Simulation summary

Within r2SCAN, trigonal HgPbS2 (space group P3m1) (on the lattice of SnHgS2) is found to have an electronic DOS in a window of about ±0.2 eV centered on the Fermi energy of 0.120 states/eV per atom, a C11 of 76.30 GPa, a C12 of 32.53 GPa, a C13 of 4.21 GPa, a C33 of 8.40 GPa and a C44 of -5.97 GPa.
trigonal Ce2GeCl2 (space group P-3m1) (at 6 GPa) was studied in PBEsol+SOC, where its electronic DOS in a window of about ±0.2 eV centered on the Fermi energy equals 2.885 states/eV per atom, its largest local magnetic moment (spin contribution) equals 0.720 μB and its maximum absolute local orbital moment equals 0.690 μB.
Within LDA, orthorhombic Al3Ag (space group Pmmn) is found to have an electronic DOS in a window of about ±0.2 eV centered on the Fermi energy of 0.300 states/eV per atom.
Within HISS, monoclinic Sn3Ni3Cu (space group Cm) is found to have an electronic DOS in a window of about ±0.2 eV centered on the Fermi energy of 0.317 states/eV per atom.
Within r2SCAN+SOC, tetragonal NpAsTe (space group P4/nmm) (+2% uniaxial strain along [001]) is found to have an electronic DOS in a window of about ±0.2 eV centered on the Fermi energy of 0.941 states/eV per atom, a largest local magnetic moment (spin contribution) of 3.467 μB and a maximum absolute local orbital moment of 2.073 μB.
orthorhombic AlAg2 (space group Pmmn) (-1.5% biaxial strain in the (001) plane, other dimensions held) was studied in PBEsol, where its electronic DOS in a window of about ±0.2 eV centered on the Fermi energy equals 0.312 states/eV per atom, its strain energy equals 5.706 meV per atom and its average in-plane stress (σ_xx + σ_yy)/2 (tensile > 0) equals -3.917 GPa.
Within HSE06, AgCu2I4 (space group P-42m) (-1% biaxial strain in the (110) plane) is found to have an electronic DOS in a window of about ±0.2 eV centered on the Fermi energy of 0.578 states/eV per atom.
Within MS-B86bl, TaPd8 (space group I4/mmm) is found to have an electronic DOS in a window of about ±0.2 eV centered on the Fermi energy of 0.799 states/eV per atom.